Calculated properties

WYB4 (space group Pbam, #55) (absolute temperature 600 K) was studied in r2SCAN meta-GGA, where its lattice thermal conductivity within one 100 nm grain (a) equals 8.4 W/(m K), its lattice thermal conductivity within one 100 nm grain (b) equals 7.2 W/(m K) and its lattice thermal conductivity within one 100 nm grain (c) equals 9.7 W/(m K).
TaFe3Ba3Si2O14 (space group P321, #150) (absolute temperature 300 K) was studied in r2SCAN+U, where its frequency below which heat is carried (50%) equals 44 cm-1 and its frequency below which heat is carried (90%) equals 212 cm-1.